formula	symmetry	method	Tc (anisotropic Eliashberg, r2SCAN) [K]
NdAuGa₃	I4mm	anisotropic Eliashberg theory in r2SCAN	0.1
Ti₅N₂	C2/c	anisotropic Eliashberg theory in r2SCAN	0.2
Sc₄TaN₅	C2/m	anisotropic Eliashberg theory in r2SCAN	7.9
Sc₅O₇	C2/m	anisotropic Eliashberg theory in r2SCAN	1.5
Pd₂AgAl	P4/mmm	anisotropic Eliashberg theory in r2SCAN	0.0
Sc₃Bi₂Se	P3̄m1	anisotropic Eliashberg theory in r2SCAN	0.0
Pt₇CdSi₂	I4/mmm	anisotropic Eliashberg theory in r2SCAN	0.0
IrAl₃	P6₃/mmc	anisotropic Eliashberg theory in r2SCAN	3.4
Zr₂TaC₃	I4/mmm	anisotropic Eliashberg theory in r2SCAN	5.3
Cs₂AgCd	R3m	anisotropic Eliashberg theory in r2SCAN	0.0
ScHf₆N₈	Fm3̄m	anisotropic Eliashberg theory in r2SCAN	1.1
La₄Sn₂I₃	P3̄m1	anisotropic Eliashberg theory in r2SCAN	0.0
ErZn₂	Imma	anisotropic Eliashberg theory in r2SCAN	0.4
Sr₃Cu₄Sb₄	C2/m	anisotropic Eliashberg theory in r2SCAN	0.0
Ho₃Pt₇Ge₄	C2/m	anisotropic Eliashberg theory in r2SCAN	1.2
Sc₄Ni₂InSi₄	C2/m	anisotropic Eliashberg theory in r2SCAN	0.0